GaSe, sheet | PBEsol | electron affinity: 3.78 eV
Al8C3Si3 [P1], neutral C vacancy (site 3 of 3), 28-atom cell, from the pure elements | PET-OMAD-S (machine-learned potential) | formation energy: 1.08 eV
AgReO4 scheelite(001), film 14.5 angstroms in thickness | MACE-MPA-0 (machine-learned potential) | surface energy: 0.25 J/m2
wurtzite SiC, neutral interstitial Li atom (Li_{i}), +1.5% biaxial strain in the (0001) plane, 36-atom supercell | LDA | calculated widest gap near the Fermi level: 2.293 eV | calculated gap between filled and empty levels: 0.000 eV; vs measured: undoped SiC (2H, P63mc): band gap 3.3 eV (indirect)
β-Si3N4 [P6_3/m], neutral interstitial N (N_{i}), 28-atom simulation cell | r2SCAN | net spin moment of the cell: 1 μB | largest spin moment on one atom: 0.316 μB
ordered Hf0.5Zr0.5Se2 [P2_1/m] | HSE06@PBE | calculated smallest direct gap: 1.125 eV
ordered Mg0.25Cd0.5Zn0.25Se [I-4] | PBEsol (remark: doubtful) | mean electronic relative permittivity: 6.745 | long-wavelength refractive index (mean over directions): 2.597
YPt5 [P6/mmm] | PBEsol | density of states within about 0.4 eV of the Fermi level: 0.678 states/eV per atom